{"compound": "rhombohedral CaSi2", "space_group": "No. 166", "system": "silicon displaced off-center from the calcium lattice site", "method": "PBEsol + dilute-defect thermodynamics", "remark": "not checked against measurements", "effective formation energy at low temperature (stoichiometric crystal) [eV]": 1.27}
{"compound": "amorphous SiO2 surface with an OH density of 4.1 nm⁻²", "system": "reaction [C2H3O2]* + Ru(cymene)(chd) → [C2H3O2]Ru(cymene)* + chd (Ru(cymene)(chd) = (1,3-cyclohexadiene)(p-cymene)ruthenium) at a full inhibitor layer of acetic acid (bound by AcOH + OH* → C2H3O2* + H2O; 3.4 per nm²), less one molecule per cell,, in-plane cell area 1.45 nm²", "method": "optB88-vdW//r2SCAN+rVV10", "remark": "not checked against measurements; from a constrained structure, not a true saddle; one patch of a glass that a learned potential made; the slab has a lower form; the true top may be higher", "transition-state energy (relative to the separated reactants) [eV]": 1.76, "activation barrier (from the adsorbed state) [eV]": 2.97}
{"compound": "tetragonal (P42/nmc) ZrO2 with La on 6.25% of the cation sites and compensating vacancies on 1.56% of the O sites", "system": "clamped to the polar phase's (111) plane at +3% biaxial strain, in its own lowest orientation, one quasi-random Zr30La2O63 cell", "method": "r2SCAN+rVV10", "remark": "the tetragonal cell is distorted, and is tetragonal only on average", "mean Bader charge of La [e]": 2.16, "mean Bader charge of Zr [e]": 2.68, "mean Bader charge of O [e]": -1.35}
{"compound": "amorphous In-Ga-Zn oxide (In:Ga:Zn = 2:1:1)", "system": "O atom (neighbours Ga at 1.91 Å (which has 5 O), In at 2.06 Å (5 O), In at 2.09 Å (5 O)), defect-free, quenched sample 1, 1 eV broadening, energy scale calibrated to ZnO's measured peak", "method": "r2SCAN with a full core hole", "remark": "such values missed their lab check; a learned potential made the glass", "onset of the O K-edge absorption (where the cross-section reaches 0.25 Mb) [eV]": 531.85, "centroid of the O K-edge absorption (over 528 to 548 eV) [eV]": 538.76, "peak energy of the O K-edge absorption (1st of 4 peaks) [eV]": 534.3, "peak energy of the O K-edge absorption (2nd of 4 peaks) [eV]": 537.0, "peak energy of the O K-edge absorption (3rd of 4 peaks) [eV]": 541.9, "peak energy of the O K-edge absorption (4th of 4 peaks) [eV]": 546.4}
{"compound": "amorphous InGaZnO_x (In/Ga/Zn molar ratio 5/1/3)", "system": "In atom (bonded to 5 O; to 6 O without the defect; 2.83 Å from the defect) at interstitial H (charge -1; as a hydroxyl; nearest metals Zn at 2.7 Å, In at 2.8 Å, In at 2.8 Å, In at 2.8 Å and Zn at 2.9 Å)", "method": "LAK on r2SCAN geometries", "remark": "such values missed their lab check, which had only other elements; a learned potential made the glass; it may ionize in a larger cell; metals trap two of the electrons, and in HSE06 such forms are almost never as stable as charge +1; includes a lasting rearrangement of the glass", "quadrupole coupling C_Q of ¹¹⁵In [MHz]": 186}
{"compound": "surface reaction Al(N(CH3)2)3Cl(ads) → Al(N(CH3)2)2Cl(ads) + N(CH3)2(ads) on RhAl(110) with mixed Al/Rh termination", "method": "RPBE//rev-vdW-DF2", "remark": "this method puts whole depositions too far uphill", "reaction energy (each species adsorbed separately) [eV]": -0.80}
{"compound": "amorphous In-Zn oxide (In:Zn = 1:1)", "system": "O atom (bonded to 3 In and 1 Zn at 1.90 to 2.32 Å), defect-free, quenched sample 4", "method": "LAK on r2SCAN geometries", "remark": "such values missed their lab check; a learned potential made the glass", "quadrupole coupling C_Q of ¹⁷O [MHz]": -2.58}
{"compound": "a free-standing (111) film of 6 cation layers cut from polar orthorhombic (Pca21) ZrO2", "system": "polar axis c, bare", "method": "LDA on r2SCAN+rVV10 geometries", "remark": "not checked against measurements", "energy of the crystal that it was cut from relative to the bulk monoclinic (P21/c) phase [meV per cation]": 40.1, "vacuum level at the polarization's positive face minus that at its negative face [eV]": -1.68}
{"compound": "Si nitride Si-N bond cleavage by H2PO4⁻ (Si(NHSiH3)2F-NHSiH3 cluster, aqueous phase)", "system": "3 additional explicit water molecules, 1 M etchant, associative mechanism", "method": "LC-ωPBE-D3(BJ)/SMD//B3LYP-D4", "remark": "this method missed its lab check; ωB97M-V's Si-N barriers are far below those from measured etch rates", "Gibbs energy barrier at 25 °C (largest rise from the reactants or any minimum reached first) [kJ/mol]": 37.2, "log10 of the Eyring rate per bond in s⁻¹ (25 °C, 1 mol/L of etchant)": 6.3}
{"compound": "cubic Mo3Si", "space_group": "No. 223", "system": "Mo monovacancy", "method": "PBEsol + dilute-defect thermodynamics with r2SCAN vibrations", "remark": "the same calculation in r2SCAN missed its lab check on diffusion in compounds", "log10 of the equilibrium concentration per lattice site at 400 °C (stoichiometric crystal)": -15.2, "log10 of the equilibrium concentration per lattice site at 400 °C (0.2 at.% excess Mo)": -17.5, "log10 of the equilibrium concentration per lattice site at 400 °C (0.2 at.% excess Si)": -12.9}
{"compound": "unimolecular decomposition of C2HF3(g) to C2F3(g) and H(g)", "system": "parent molecule: trifluoroethylene", "method": "CCSD(T)//ωB97X-D3(BJ)", "remark": "not checked against measurements", "bond dissociation energy at 0 K [eV]": 5.03}
{"compound": "zincite (ZnO)", "system": "Ca replacing Zn, neutral charge state, defect density 1×10²⁰ cm⁻³", "method": "HSE06 (partly with r2SCAN force constants) + T-matrix and Boltzmann transport", "remark": "the same calculation in r2SCAN missed its lab check", "mean phonon-defect scattering rate from the force-constant change alone (1.5 THz) [ns⁻¹]": 3.5, "mean phonon-defect scattering rate from the force-constant change alone (2 THz) [ns⁻¹]": 18, "mean phonon-defect scattering rate from the force-constant change alone (3 THz) [ns⁻¹]": 37, "mean phonon-defect scattering rate from the force-constant change alone (4 THz) [ns⁻¹]": 15}
{"compound": "YNi4B", "space_group": "P6/mmm", "system": "r2SCAN structure", "method": "LAK + Boltzmann transport with a constant mean free path", "remark": "the same calculation in r2SCAN missed its lab check; a component's sign depends on the scattering that is assumed; so anisotropic that a polycrystal's value can lie far from the mean", "ordinary weak-field Hall coefficient at 295 K (negative if electron-like) (field along a) [×10⁻¹⁰ m³/C]": 0.781, "ordinary weak-field Hall coefficient at 295 K (negative if electron-like) (field along c) [×10⁻¹⁰ m³/C]": -0.873, "ordinary weak-field Hall coefficient at 295 K (negative if electron-like) (averaged over directions) [×10⁻¹⁰ m³/C]": 0.230}
{"compound": "a-InGaZnO4 (low density, 4.75 g/cc)", "system": "O atom (bonded to 3 In and 1 Ga at 1.88 to 2.64 Å), sample 6, generated by quenching, no defect introduced", "method": "HSE06 on r2SCAN geometries", "remark": "such values missed their lab check; a learned potential made the glass", "quadrupole coupling C_Q of ¹⁷O [MHz]": 1.38}
{"compound": "isolated Ru adatom at the B step of Ru(0001) (triangular microfacet) whose edge row has Mn in every third site", "method": "transition-state theory on RPBE with PBEsol's prefactor", "remark": "the same calculation in r2SCAN+rVV10 missed its lab check on barriers; the saddle is unconfirmed; functionals disagree on its spin; the added element's arrangement is assumed", "rate per path of descending the step by a hop (25 °C) [s⁻¹]": 3.0, "rate per path of descending the step by a hop (100 °C) [s⁻¹]": 730, "rate per path of descending the step by a hop (250 °C) [s⁻¹]": 380000, "rate per path of descending the step by a hop (400 °C) [s⁻¹]": 1.2e+07}
{"compound": "bare Si(100), with buckled dimers (p(2×2))", "system": "one impact of a neutral 12 eV H atom, incident along the normal, aimed at a point 0.1 Å from the middle of the widest gap between the top atoms, on a line that passes 2.00 Å from Si 1.4 Å below the top and 0.10 Å from Si 2.7 Å below the top, slab at 0 K, depths below the host's highest atom, negative above it", "method": "r2SCAN molecular dynamics", "remark": "one trajectory, not a mean", "kinetic energy of the projectile (at 7.9 fs) [eV]": 10.40, "kinetic energy of the projectile (at 9.2 fs) [eV]": 10.69, "kinetic energy of the projectile (at 12 fs) [eV]": 10.55, "kinetic energy of the projectile (at 13.4 fs) [eV]": 10.61, "kinetic energy of the projectile (at 14.8 fs) [eV]": 10.57, "kinetic energy of the projectile (at 17.7 fs) [eV]": 10.27}